DFT results

AlN (wurtzite), In content 8.33% and Y content 8.33% of cation sites, stress-free, one Al<sub>40</sub>In<sub>4</sub>Y<sub>4</sub>N<sub>48</sub> SQS, most favourable unconstrained ferroelectric reversal path identified in a cell of 48 f.u.; r²SCAN+rVV10; volume per cation site (TS): 22.89 Å3; saddle-point c/a ratio: 1.597; theoretical bandgap energy (at the transition state): 3.1 eV
Y:Hf<sub>0.5</sub>Zr<sub>0.5</sub>O<sub>2</sub> in the antipolar Pbca phase, 12.5 cation% Y, with compensating V_O on 3.12% of O sites, Hf<sub>14</sub>Zr<sub>14</sub>Y<sub>4</sub>O<sub>62</sub> SQS supercell, one configuration, matched to the polar phase's (001) plane at +2% biaxial strain, own lowest-energy orientation; r²SCAN+rVV10; volume per cation site: 34.70 Å3; average in-plane stress (positive = tensile, negative = compressive): 5.7 GPa